r2SCAN meta-GGA run on ordered Hf0.5Ti0.5Al3 (P4/mmm) finished: charge-current spin polarization Pj (majority spin positive) = 0.00 %, smallest principal plasma frequency = 4.02 eV, ωp (maximum over directions) = 4.66 eV, ρλ = 15.6 10⁻¹⁶ Ω m², ρλ figure of merit along the optimum axis = 14.4 10⁻¹⁶ Ω m², ρλ along the worst axis = 18.6 10⁻¹⁶ Ω m²
r2SCAN meta-GGA run on HoFeCo (Imma) finished: charge-current spin polarization Pj (majority spin positive) = 19 %, smallest principal plasma frequency = 3.33 eV, ωp (maximum over directions) = 3.87 eV, ρλ = 16.8 10⁻¹⁶ Ω m², ρλ figure of merit along the optimum axis = 13.6 10⁻¹⁶ Ω m², ρλ along the worst axis = 19.3 10⁻¹⁶ Ω m²
r2SCAN meta-GGA run on Tb2Ni2Al (Cmmm) finished: charge-current spin polarization Pj (majority spin positive) = 0.00 %, smallest principal plasma frequency = 2.97 eV, ωp (maximum over directions) = 5.34 eV, ρλ = 13.6 10⁻¹⁶ Ω m², ρλ figure of merit along the optimum axis = 9.5 10⁻¹⁶ Ω m², ρλ along the worst axis = 26.6 10⁻¹⁶ Ω m²
r2SCAN meta-GGA run on Dy2NiIr (P21/m) finished: charge-current spin polarization Pj (majority spin positive) = 0.00 %, smallest principal plasma frequency = 3.09 eV, ωp (maximum over directions) = 3.93 eV, ρλ = 18.4 10⁻¹⁶ Ω m², ρλ figure of merit along the optimum axis = 16.2 10⁻¹⁶ Ω m², ρλ along the worst axis = 25.0 10⁻¹⁶ Ω m²
r2SCAN meta-GGA run on YCo2Si2 (I4/mmm) finished: charge-current spin polarization Pj (majority spin positive) = 0.00 %, smallest principal plasma frequency = 3.47 eV, ωp (maximum over directions) = 5.08 eV, ρλ = 14.9 10⁻¹⁶ Ω m², ρλ figure of merit along the optimum axis = 10.8 10⁻¹⁶ Ω m², ρλ along the worst axis = 18.3 10⁻¹⁶ Ω m²
r2SCAN meta-GGA run on Co2TiGe (Fm-3m) finished: charge-current spin polarization Pj (majority spin positive) = 100 %, smallest principal plasma frequency = 2.95 eV, ωp (maximum over directions) = 2.95 eV, ρλ = 26.1 10⁻¹⁶ Ω m², ρλ figure of merit along the optimum axis = 26.1 10⁻¹⁶ Ω m², ρλ along the worst axis = 26.1 10⁻¹⁶ Ω m²
r2SCAN+rVV10 run on Rh2CuSb (I4/mmm) finished: charge-current spin polarization Pj (majority spin positive) = 0.00 %, RMS Fermi velocity vF,rms = 7.91 10⁵ m/s, smallest principal plasma frequency = 5.15 eV, ρλ = 11.2 10⁻¹⁶ Ω m², ρλ figure of merit along the optimum axis = 7.4 10⁻¹⁶ Ω m², ρλ along the worst axis = 15.0 10⁻¹⁶ Ω m²
r2SCAN meta-GGA run on Zr2Ta4Al7 (R-3m) finished: charge-current spin polarization Pj (majority spin positive) = 12 %, smallest principal plasma frequency = 2.83 eV, ωp (maximum over directions) = 3.21 eV, ρλ = 17.9 10⁻¹⁶ Ω m², ρλ figure of merit along the optimum axis = 16.8 10⁻¹⁶ Ω m², ρλ along the worst axis = 20.5 10⁻¹⁶ Ω m²
r2SCAN meta-GGA run on GdAl4 (Imma) finished: charge-current spin polarization Pj (majority spin positive) = 0.00 %, smallest principal plasma frequency = 2.43 eV, ωp (maximum over directions) = 4.45 eV, ρλ = 29.4 10⁻¹⁶ Ω m², ρλ figure of merit along the optimum axis = 17.8 10⁻¹⁶ Ω m², ρλ along the worst axis = 47.1 10⁻¹⁶ Ω m²
r2SCAN meta-GGA run on TaRh (P4/mmm) finished: charge-current spin polarization Pj (majority spin positive) = 0.00 %, smallest principal plasma frequency = 7.41 eV, ωp (maximum over directions) = 7.60 eV, ρλ = 6.3 10⁻¹⁶ Ω m², ρλ figure of merit along the optimum axis = 6.2 10⁻¹⁶ Ω m², ρλ along the worst axis = 6.3 10⁻¹⁶ Ω m²
r2SCAN meta-GGA run on Co7Al3 (C2/m) finished: charge-current spin polarization Pj (majority spin positive) = 82 %, smallest principal plasma frequency = 4.97 eV, ωp (maximum over directions) = 5.92 eV, ρλ = 11.1 10⁻¹⁶ Ω m², ρλ figure of merit along the optimum axis = 8.3 10⁻¹⁶ Ω m², ρλ along the worst axis = 14.6 10⁻¹⁶ Ω m²
r2SCAN meta-GGA run on Gd2CoAl4Ge2 (I4/mmm) finished: charge-current spin polarization Pj (majority spin positive) = 0.00 %, smallest principal plasma frequency = 1.37 eV, ωp (maximum over directions) = 3.12 eV, ρλ = 34.9 10⁻¹⁶ Ω m², ρλ figure of merit along the optimum axis = 25.3 10⁻¹⁶ Ω m², ρλ along the worst axis = 146.0 10⁻¹⁶ Ω m²
r2SCAN meta-GGA run on ZrTa2Al4 (I4/mmm) finished: charge-current spin polarization Pj (majority spin positive) = 0.00 %, smallest principal plasma frequency = 2.15 eV, ωp (maximum over directions) = 2.41 eV, ρλ = 43.8 10⁻¹⁶ Ω m², ρλ figure of merit along the optimum axis = 41.6 10⁻¹⁶ Ω m², ρλ along the worst axis = 44.9 10⁻¹⁶ Ω m²
r2SCAN meta-GGA run on Heusler Co2MnSn finished: charge-current spin polarization Pj (majority spin positive) = 86 %, smallest principal plasma frequency = 5.20 eV, ωp (maximum over directions) = 5.20 eV, ρλ = 11.8 10⁻¹⁶ Ω m², ρλ figure of merit along the optimum axis = 11.8 10⁻¹⁶ Ω m², ρλ along the worst axis = 11.8 10⁻¹⁶ Ω m²
r2SCAN meta-GGA run on SrCdAl3 (I4mm) finished: charge-current spin polarization Pj (majority spin positive) = 0.00 %, smallest principal plasma frequency = 1.97 eV, ωp (maximum over directions) = 5.17 eV, ρλ = 25.1 10⁻¹⁶ Ω m², ρλ figure of merit along the optimum axis = 18.2 10⁻¹⁶ Ω m², ρλ along the worst axis = 102.7 10⁻¹⁶ Ω m²
r2SCAN meta-GGA run on Sc2Rh3In (R-3m) finished: charge-current spin polarization Pj (majority spin positive) = 0.00 %, smallest principal plasma frequency = 3.17 eV, ωp (maximum over directions) = 5.11 eV, ρλ = 13.2 10⁻¹⁶ Ω m², ρλ figure of merit along the optimum axis = 8.7 10⁻¹⁶ Ω m², ρλ along the worst axis = 17.8 10⁻¹⁶ Ω m²